[DFT (r2SCAN)] symmetric Σ5 [001] tilt grain boundary on the (310) plane of CsCl-type NiAl containing Ta in place of Ni, solute coverage of 1.29 nm⁻² (remark: not checked against measurements): segregation energy at the most favourable site relative to the corresponding bulk NiAl site, negative if bound = -2.23 eV